DFT results

formula & case & theory & remark & result \\
\hline
non-crystalline Ga-Zn oxide of metal composition Ga:Zn = 2:1 & Ga atom (bonded to 4 O; 3.62 Å from the defect) at an O vacancy holding one H (charge +1; as H on metal; the missing O was bonded to 3 Ga; nearest metals Ga at 1.7 Å, Ga at 2.1 Å, Ga at 3.0 Å, Ga at 3.0 Å and Zn at 3.1 Å) & LAK on r2SCAN geometries & such values missed their lab check; a learned potential made the glass & quadrupole coupling C_Q of ⁷¹Ga -10.1 MHz \\
non-crystalline Ga-Zn oxide of metal composition Ga:Zn = 5:1 & Ga atom (neighbours O at 1.77, 1.85, 1.89 and 1.94 Å; nearest metal Ga at 2.79 Å; 2.57 Å from the defect) at an O vacancy (charge +2; the missing O was bonded to 3 Ga; nearest metals Ga at 1.6 Å, Ga at 2.2 Å, Ga at 2.6 Å, Ga at 3.3 Å and Ga at 3.4 Å) & HSE06 on r2SCAN geometries & such values missed their lab check; a learned potential made the glass; includes a lasting rearrangement of the glass; the sign means little, as η is near 1 & quadrupole coupling C_Q of ⁷¹Ga 25.9 MHz; field-gradient asymmetry η 0.95 \\
non-crystalline In-Ga oxide of metal composition In:Ga = 1:2 & Ga atom (bonded to 4 O at 1.84 to 1.91 Å), no defects, quench #4 & LAK on r2SCAN geometries & such values missed their lab check; a learned potential made the glass & quadrupole coupling C_Q of ⁷¹Ga 19.1 MHz \\
amorphous InGaZnO_x (In/Ga/Zn molar ratio 2/3/1) & Ga atom (bonded to 4 O; to 5 O without the defect; 3.78 Å from the defect) at interstitial H (charge -1; as a hydroxyl; nearest metals Ga at 2.3 Å, Zn at 2.5 Å, In at 2.6 Å, Ga at 3.1 Å and In at 3.1 Å) & HSE06 on r2SCAN geometries & such values missed their lab check; a learned potential made the glass; metals trap two of the electrons, and in HSE06 such forms are almost never as stable as charge +1; includes a lasting rearrangement of the glass & quadrupole coupling C_Q of ⁷¹Ga 20.2 MHz \\
amorphous Ga2O3 & Ga atom (bonded to 6 O; 3.44 Å from the defect) at an O vacancy holding two H (charge 0; as two H on metals; the missing O was bonded to 3 Ga; nearest metals Ga at 1.8 Å, Ga at 1.9 Å, Ga at 2.0 Å, Ga at 2.8 Å and Ga at 3.2 Å) & r²SCAN & such values missed their lab check; a learned potential made the glass & quadrupole coupling C_Q of ⁷¹Ga 15.4 MHz; field-gradient asymmetry η 0.76 \\
non-crystalline In-Ga oxide of metal composition In:Ga = 1:5 & Ga atom (bonded to 4 O; to 5 O without the defect; 2.24 Å from the defect) at an O vacancy holding one H (charge -1; as H on metal; the missing O was bonded to 1 In and 2 Ga; nearest metals Ga at 1.6 Å, In at 1.7 Å, Ga at 2.2 Å, Ga at 3.3 Å and In at 3.4 Å) & HSE06 on r2SCAN geometries & such values missed their lab check; a learned potential made the glass; metals trap two of the electrons, and in HSE06 such forms are almost never as stable as charge +1; includes a lasting rearrangement of the glass & quadrupole coupling C_Q of ⁷¹Ga 25.8 MHz \\
amorphous InGaZnO_x (In/Ga/Zn molar ratio 1/4/1) & Ga atom (bonded to 4 O; 3.88 Å from the defect) at an O vacancy holding one H (charge -1; as H on metal; the missing O was bonded to 1 In and 2 Ga; nearest metals In at 1.7 Å, Ga at 1.9 Å, Ga at 1.9 Å, Ga at 3.2 Å and Ga at 3.6 Å) & r²SCAN & such values missed their lab check; a learned potential made the glass; metals trap two of the electrons, and in HSE06 such forms are almost never as stable as charge +1 & quadrupole coupling C_Q of ⁷¹Ga -22.0 MHz; field-gradient asymmetry η 0.47 \\
non-crystalline Ga-Zn oxide of metal composition Ga:Zn = 1:1 & Ga atom (bonded to 4 O; 3.23 Å from the defect) at an O vacancy holding one H (charge +1; as H on metal; the missing O was bonded to 2 Ga and 1 Zn; nearest metals Ga at 1.6 Å, Ga at 2.0 Å, Zn at 2.5 Å, Zn at 3.1 Å and Zn at 3.3 Å) & HSE06 on r2SCAN geometries & such values missed their lab check; a learned potential made the glass & quadrupole coupling C_Q of ⁷¹Ga 18.1 MHz \\
non-crystalline In-Ga oxide of metal composition In:Ga = 1:1 & Ga atom (bonded to 4 O; 3.56 Å from the defect) at interstitial H (charge -1; as H on metal; nearest metals Ga at 1.5 Å, In at 2.3 Å, Ga at 3.2 Å, In at 3.3 Å and Ga at 3.3 Å) & LAK on r2SCAN geometries & such values missed their lab check; a learned potential made the glass; usually not the lowest form at this charge & quadrupole coupling C_Q of ⁷¹Ga 34.5 MHz \\